Simulation summary

hydroxylated monoclinic HfO2(-111) with 2.3 terminal and 2.3 bridging OH/nm², reaction O-H* + AlMe3 → O-AlMe2* + CH4 (first ligand exchange), lateral cell area of 1.31 nm² by r2SCAN+rVV10 (remark: this method missed its lab check on barriers) → activation energy from the adsorbed state 0.58 eV, apparent barrier referenced to separated reactants -1.59 eV, reverse barrier from the adsorbed products 1.73 eV
a-MgSiO3, one H2 molecule, at the minimum-energy site of one simulation cell, centre 2.45 Å from the closest atom of the guest-free glass, closest contact H···Mg = 2.43 Å by r2SCAN on r2SCAN+rVV10 geometries (remark: not checked against measurements; a learned potential made the glass) → E(host + dissolved gas) − E(host) − E(free gas) -0.02 eV
dissociative electron capture by gaseous TaCl3I to give TaCl2I⁻ and atomic chlorine by PBE0-D3(BJ)//ωB97X-D3(BJ) (remark: not checked against measurements) → 0 K thermochemical threshold energy 2.82 eV
isolated neutral Nb–Hg diatomic system, lowest-lying state found, central collision (b = 0), energy in the centre-of-mass frame by scalar-relativistic r2SCAN (remark: not checked against measurements) → distance of closest approach at 1 eV 2.252 Å, distance of closest approach at 3 eV 2.067 Å, distance of closest approach at 10 eV 1.801 Å, distance of closest approach at 30 eV 1.528 Å, distance of closest approach at 100 eV 1.228 Å, distance of closest approach at 300 eV 0.978 Å